Computed values

Task: estimate the PBEsol at r²SCAN's lattice result for interstitial H in MgO (Fm-3m) (charge +1, C3v symmetry).
Answer: hydrogen–oxygen bond distance in the defect center 0.993 Å and H···O distance from the defect H atom to the nearest acceptor it points toward 2.165 Å

Q: What does scalar-relativistic CCSD(T) give for the carbon–nitrogen neutral-atom pair in isolation (lowest-energy state found, zero impact parameter, as a function of c.m. collision energy) (remark: not checked against measurements)?
A: The classical turning point at 1000 eV is 0.2046 Å and the classical turning point at 3000 eV is 0.1088 Å.

Task: estimate the DFT (r2SCAN) result for a vacancy of Ga next to interstitial H in wurtzite GaN (P63mc) (net spin 2 μB at charge 0 and 1 μB at charge -1) (remark: the spin is unsure; from an extrapolated curve; such barriers missed their lab check, and real ones can be far lower).
Answer: classical electron-capture energy barrier from the crossing of the configuration-coordinate curves, initial charge 0 1.21 eV and classical h⁺ capture barrier (CCD curve crossing, q_initial = -1) 0.20 eV

Q: What does DFT (r2SCAN) give for post-perovskite NaIrO3 (r²SCAN geometry, a < c < b setting)?
A: The (ρ₀λ)_a, constant mean free path is 8.44 ×10⁻¹⁶ Ω m², the product of bulk resistivity and electron mean free path for current along b, with constant mean free path is 896 ×10⁻¹⁶ Ω m², the product of bulk resistivity and electron mean free path for current along c, with constant mean free path is 14.6 ×10⁻¹⁶ Ω m² and the ρ×λ figure of merit (constant mean free path, from the isotropic average of the conductivity tensor) is 16.0 ×10⁻¹⁶ Ω m².

Task: estimate the transition-state theory on optB88-vdW//r²SCAN+rVV10 result for the reaction Ru(EtCp)2 → C14H17Ru* + H* (by C-H scission; Ru(EtCp)2 = bis(ethylcyclopentadienyl)ruthenium) at a full inhibitor layer of butanethiol (bound by BuSH → C4H9S* + ½ H2; 6.1 per nm²), less one molecule per cell, on bare Cu(111) (1.48 nm² cell, gas at 10 Pa) (remark: not checked against measurements; an unconfirmed saddle; assumes that the H is carried off; with estimated vibrations).
Answer: common logarithm of the net per-site reaction rate in s⁻¹ at 150 °C, competition from other reactions ignored -17.9, common logarithm of the net per-site reaction rate in s⁻¹ at 250 °C, competition from other reactions ignored -14.6 and common logarithm of the net per-site reaction rate in s⁻¹ at 350 °C, competition from other reactions ignored -12.3

Task: estimate the r²SCAN + one-dimensional multiphonon theory with HSE06 coupling result for P_Si in beta-Si3N4 (N↑ − N↓ equivalent to 1 μB at q = -2 and 0 μB at q = -3) (remark: it has rearranged away from the named sites; one charge is never the lowest (negative U); the repulsion is overstated; such values missed their lab check badly, and real capture can be far faster).
Answer: direct multiphonon electron capture cross-section at 300 K, charge state -2 1.2e-20 cm²

Q: What does DFT (r2SCAN) give for a Zn atom (bonded to 4 O; 3.13 Å from the defect) at an O vacancy holding two H (charge +2; as one H on metal and a hydroxyl; the missing O was bonded to 2 Ga and 1 Zn; nearest metals Ga at 1.8 Å, Ga at 1.9 Å, Zn at 2.1 Å, Ga at 2.5 Å and Ga at 3.7 Å) in non-crystalline In–Ga–Zn oxide with [In]:[Ga]:[Zn] = 2:1:1 (remark: such values missed their lab check; a learned potential made the glass)?
A: The ⁶⁷Zn quadrupolar coupling constant C_Q is -28.2 MHz and the η_Q is 0.81.

Q: What does r²SCAN with HSE06 band edges give for Ru_La in hexagonal La2O3 (P-3m1) (μ_Ru = 0 eV and μ_La = 0 eV, referenced to the elements) (remark: an unsure finite-size correction; not checked against measurements)?
A: The defect formation energy at the valence band maximum (q = +5) is 1.44 eV.

Task: estimate the PBE0-D3(BJ)//ωB97X-D3(BJ) result for the gas-phase abstraction Ru(chd)(CO)3 + OH → Ru(cyclo[CH2CHCHCHCHCH])(CO)3 + H2O (chd: 1,3-cyclohexadiene) (remark: the same calculation in ωB97M-V missed its lab check on transition metals' reaction enthalpies).
Answer: reaction enthalpy ΔH_r (298 K) -125.3 kJ mol⁻¹

Q: What does ωB97M-V//ωB97X-D3(BJ) give for the gas-phase dissociation Hf(CF3)Cl3⁻ → HfCl3⁻ + CF3 (remark: not checked against measurements)?
A: The 0 K dissociation energy is 3.49 eV.

Task: estimate the PBE0-D3(BJ)//ωB97X-D3(BJ) result for the electron-impact fragmentation of GeClBr2 gas into the cation GeBr2⁺ and the atomic anion Cl⁻ (remark: not checked against measurements).
Answer: 0 K thermochemical limit for the reaction 8.14 eV

Q: What does RPA on r²SCAN's orbitals give for an extra Na atom in amorphous Si2N2O (charge +1, mean over cells) (remark: not checked against measurements; a learned potential made the glass; the guest binds to a flaw of the glass in some cells; from 1 of 3 cells)?
A: The ΔE_m relative to r2SCAN for migration 10 Å from the lowest site is 0.01 eV.

Q: What does RPBE//rev-vdW-DF2 give for the elementary step SiClI* → SiCl* + I* on the Si-terminated (011) surface of MnP-type RhSi (axes b < a < c) (remark: not checked against measurements)?
A: The reaction energy for separately adsorbed reactants and products is 0.00 eV.

Q: What does r²SCAN+rVV10//rev-vdW-DF2 give for the reaction Al(N(CH3)2)(iPr-amd)* → Al(iPr-amd)* + N(CH3)2* on Al-terminated θ-CuAl2(001) (iPr-amd: N,N'-diisopropylacetamidinate) (remark: the same calculation in rev-vdW-DF2 missed its lab check)?
A: The E_TS − E_IS, with the adsorbed reactant as initial state is 1.26 eV.

Task: estimate the one-shot HSE06 on r²SCAN+rVV10 orbitals and geometries result for a slab model of the monoclinic ZrO2 (-111) surface (P21/c, free-standing, 6 cation layers) (adsorbate-free, 2 Al substituted for Zr and 1 O removed per 44 Å² cell, Al at the film center) (remark: not checked against measurements; the doped film is only metastable; the k-mesh can miss a band edge).
Answer: IP (surface with the higher vacuum level) 7.62 eV, ionisation energy on the lower-vacuum-level side 7.58 eV, electron affinity χ on the side with the higher vacuum level 2.41 eV, E_EA on the low-vacuum-level side of the slab 2.36 eV and calculated bandgap (counting any surface states) 5.2 eV

Q: What does RPBE give for an N DB with two Si back bonds near the Si3N4/Al0.25Ga0.75N interfaces on the polar faces (3.3 Å into the amorphous Si3N4 from interface 2, the N face, (000-1), of Al0.25Ga0.75N against Si3N4, total charge 0, reaction: N• + H2 → N-H + H) (remark: one path at one site in one model; the released atom ends up bonded, not free; the reactants have a lower arrangement; not checked against measurements)?
A: The E_IS − E(DB⁰) − E(H2, gas) is 1.06 eV.